First-principles data

pristine wurtzite ZnO(10-10), surface Zn atom (bonded to 3 O, and to N of the adsorbate; level with the adsorbate-free surface's top heavy atom; one of 2 alike) beside the adsorbed product of the step ZrCp(NMe2)3 → Zr(C5H5)(NMe2)2* + NMe2*, surface coverage 0.75 nm⁻²; PBEsol ΔSCF on r²SCAN+rVV10 geometries (remark: its lab check passed, but had no case like this; its calibration, in a metal, may not carry over; the product may have lower forms); core-level Zn 2p3/2 binding energy (from the vacuum level of the adsorbate-free surface, calibrated to one measured line): 1026.62 eV